First-principles data

compound, system, theory, remark, binding energy (positive if bound) relative to interstitial H 7.2 Å into the 4H-SiC (Fermi level at the VBM of 4H-SiC) [eV], binding energy (positive if bound) relative to interstitial H 7.2 Å into the 4H-SiC (Fermi level at mid-gap of 4H-SiC) [eV], binding energy (positive if bound) relative to interstitial H 7.2 Å into the 4H-SiC (Fermi level at the CBM of 4H-SiC) [eV]
H added to a threefold-coordinated Si atom (bonded to three C) near the interface of SiO₂ with the polar surfaces of 4H-SiC (model 2), "4H-SiC(0001) Si-face/SiO₂, interface no. 1, 0.8 Å on the semiconductor side", HSE, one site in one model; a lower structure may be missing; this method missed its lab check, 0.25, 3.38, 2.43